Simulation summary

Within DFT (r2SCAN), the In_Mo defect in D019 MoCo3 (1 in every 6 substituted) is found to have an a-axis lattice constant of 5.087 angstrom, a unit-cell edge length c of 4.096 angstrom, a mean dopant–neighbour distance over the 12 closest atoms of 2.596 angstrom and a lattice volume change on a per-atom basis of 1.134 %.
The Ga_Zn defect in Au7Zn (space group Fm-3m, No. 225) (1 in every 4 substituted) was studied in DFT (r2SCAN), where its a-axis lattice constant equals 8.193 angstrom, its mean dopant–neighbour distance over the 12 closest atoms equals 2.915 angstrom and its lattice volume change on a per-atom basis equals 0.222 %.
The Ge_Al defect (site 2 of 3) in ScGa3Al3N7 (space group Cm, No. 8) (1 in every 9 substituted) was studied in DFT (r2SCAN), where its a-axis lattice constant equals 10.55 angstrom, its lattice parameter b equals 3.180 angstrom, its unit-cell edge length c equals 9.563 angstrom, its mean dopant–neighbour distance over the 4 closest atoms equals 1.893 angstrom and its lattice volume change on a per-atom basis equals 0.429 %.
The Si_Sb defect in C1b MnRhSb (1 in every 8 substituted) was studied in DFT (r2SCAN), where its a-axis lattice constant equals 6.059 angstrom, its mean dopant–neighbour distance over the 4 closest atoms equals 2.481 angstrom and its lattice volume change on a per-atom basis equals -2.044 %.
Within DFT (r2SCAN), Nb substituting for V in VAl4O7 (space group Cmcm) (1 in 4) is found to have an a-axis lattice constant of 12.81 angstrom, a lattice parameter b of 7.131 angstrom, a unit-cell edge length c of 6.028 angstrom, a mean dopant–neighbour distance over the 5 closest atoms of 2.242 angstrom and a lattice volume change on a per-atom basis of 0.637 %.
The Sb_Se defect (3-fold site) in Bi2Se3O10 (space group C2/c, No. 15) (1 in every 6 substituted) was studied in hybrid DFT (HSE06), where its a-axis lattice constant equals 16.48 angstrom, its lattice parameter b equals 7.391 angstrom, its unit-cell edge length c equals 8.034 angstrom, its mean dopant–neighbour distance over the 3 closest atoms equals 1.950 angstrom and its lattice volume change on a per-atom basis equals -2.159 %.
Within DFT (r2SCAN), TaNi3 (space group R-3m) is found to have an a-axis lattice constant of 5.087 angstrom, a unit-cell edge length c of 19.32 angstrom, a ρ of 12.33 g cm⁻³, an average nearest-neighbor distance of 2.512 angstrom and a minimum nearest-neighbour distance of 2.479 angstrom.
Within DFT (PBEsol), the S_Se defect (3-fold site) in Cr4SbSe8 (space group R-3m, No. 166) (1 in every 16 substituted) is found to have an a-axis lattice constant of 7.124 angstrom, a unit-cell edge length c of 19.85 angstrom, a mean dopant–neighbour distance over the 3 closest atoms of 2.352 angstrom and a lattice volume change on a per-atom basis of -0.275 %.
Within DFT (r2SCAN), the Rh_Cd defect in cinnabar-type cadmium telluride (1 in every 12 substituted) is found to have an a-axis lattice constant of 4.429 angstrom, a unit-cell edge length c of 10.46 angstrom, a mean dopant–neighbour distance over the 4 closest atoms of 2.763 angstrom and a lattice volume change on a per-atom basis of -5.494 %.
Ru substituting for Cu in stannite Cu2ZnGeSe4 (space group I-42m) (1 in 8) was studied in DFT (r2SCAN), where its a-axis lattice constant equals 5.595 angstrom, its unit-cell edge length c equals 11.26 angstrom, its mean dopant–neighbour distance over the 4 closest atoms equals 2.457 angstrom and its lattice volume change on a per-atom basis equals 1.166 %.
A film, in (010) orientation, of La2YRhPd2Sn3 (~13 Å slab cut parallel to the {10-10} planes of the hexagonal parent structure) was studied in DFT (PBEsol), where its a-axis lattice constant equals 4.071 angstrom, its lattice parameter b equals 7.513 angstrom, its average nearest-neighbor distance equals 2.815 angstrom and its height difference Δz between the highest and lowest atoms equals 11.54 angstrom.
The Li_Mg defect in MgPt3O6 (space group Cmmm, No. 65) (1 in every 4 substituted) was studied in DFT (r2SCAN), where its a-axis lattice constant equals 7.130 angstrom, its lattice parameter b equals 9.972 angstrom, its unit-cell edge length c equals 3.143 angstrom, its mean dopant–neighbour distance over the 8 closest atoms equals 2.327 angstrom and its lattice volume change on a per-atom basis equals -0.282 %.
Within DFT (r2SCAN), ScTa3Ru4 (space group P4/mmm, No. 123) is found to have an a-axis lattice constant of 4.463 angstrom, a unit-cell edge length c of 6.322 angstrom, a ρ of 13.08 g cm⁻³, an average nearest-neighbor distance of 2.732 angstrom and an average distance d_avg from Ta to the 8 nearest atoms of 2.733 angstrom.
Sb substituting for Si (site 2 of 5) in W3Mo2Si10 (space group I4/mmm) (10% Sb) was studied in DFT (r2SCAN), where its a-axis lattice constant equals 3.245 angstrom, its unit-cell edge length c equals 40.14 angstrom, its mean dopant–neighbour distance over the 10 closest atoms equals 2.852 angstrom and its lattice volume change on a per-atom basis equals 5.211 %.
Co3Ni4 (space group I4/mmm, No. 139) was studied in DFT (r2SCAN), where its a-axis lattice constant equals 2.461 angstrom and its unit-cell edge length c equals 24.50 angstrom.
Hf substituting for Zr in ZrGe (space group Pnma) (1 in 16) was studied in DFT (r2SCAN), where its a-axis lattice constant equals 7.102 angstrom, its lattice parameter b equals 3.907 angstrom, its unit-cell edge length c equals 5.409 angstrom, its mean dopant–neighbour distance over the 7 closest atoms equals 2.827 angstrom and its lattice volume change on a per-atom basis equals -0.227 %.
Within DFT (r2SCAN), Hg substituting for Ga in ScCu9Ga2 (space group C2/m) (1 in 6) is found to have an a-axis lattice constant of 8.429 angstrom, a lattice parameter b of 4.872 angstrom, a unit-cell edge length c of 8.342 angstrom, a mean dopant–neighbour distance over the 16 closest atoms of 2.934 angstrom and a lattice volume change on a per-atom basis of 1.014 %.
Within hybrid DFT (HSE06), the Se_O defect in Cu2CdO4 (space group I4_1/a, No. 88) (Se doping level: 12.5%) is found to have an a-axis lattice constant of 6.023 angstrom, a unit-cell edge length c of 9.440 angstrom, a mean dopant–neighbour distance over the 2 closest atoms of 2.250 angstrom and a lattice volume change on a per-atom basis of 14.10 %.
Within DFT (PBEsol), calcium metaniobate (CaNb2O6) (space group C2/m, No. 12) is found to have an a-axis lattice constant of 9.959 angstrom, a lattice parameter b of 3.807 angstrom and a unit-cell edge length c of 7.205 angstrom.
Within hybrid DFT (HSE06), the Ni_C defect in Si2CN4 (space group Aea2, No. 41) (Ni doping level: 12.5%) is found to have an a-axis lattice constant of 5.490 angstrom, a lattice parameter b of 13.95 angstrom, a unit-cell edge length c of 4.859 angstrom, a mean dopant–neighbour distance over the 2 closest atoms of 1.582 angstrom and a lattice volume change on a per-atom basis of 0.103 %.
The W_Ti defect in Heusler TiCo2Al (space group Fm-3m, No. 225) (W doping level: 25%) was studied in DFT (PBEsol), where its a-axis lattice constant equals 5.787 angstrom, its mean dopant–neighbour distance over the 8 closest atoms equals 2.487 angstrom and its lattice volume change on a per-atom basis equals 1.289 %.
Experimentally, unstrained CuGaTe2 (chalcopyrite, I-42d) has a = 6 Å (300 K). chalcopyrite CuGaTe2 (space group I-42d) (under +2% of biaxial strain in the (001) plane) was studied in DFT (PBEsol), where its a-axis lattice constant equals 6.104 angstrom and its unit-cell edge length c equals 11.68 angstrom.
The P_As defect (site 2 of 2) in In4Ga4As3Sb5 (space group P1, No. 1) (1 in every 6 substituted) was studied in DFT (r2SCAN), where its a-axis lattice constant equals 6.199 angstrom, its lattice parameter b equals 8.677 angstrom, its unit-cell edge length c equals 9.731 angstrom, its mean dopant–neighbour distance over the 4 closest atoms equals 2.504 angstrom and its lattice volume change on a per-atom basis equals -0.679 %.
The Cd_Ti defect in rock-salt titanium carbide (1 in every 16 substituted) was studied in DFT (r2SCAN), where its a-axis lattice constant equals 4.357 angstrom, its mean dopant–neighbour distance over the 6 closest atoms equals 2.291 angstrom and its lattice volume change on a per-atom basis equals 2.022 %.